DFT results

At the ωB97M(2)//PBE0-D3(BJ) level, the gas-phase reaction InCl2(NiPr2) → InCl2(NHiPr) + propene (remark: not checked against measurements) shows a reaction enthalpy at 298 K of 74.4 kJ/mol.

At the ωB97M-V//ωB97X-D3(BJ) level, gaseous SiH3(OMe) (name: methoxysilane) shows a change in the cation's energy on relaxing from the neutral's geometry of -0.46 eV.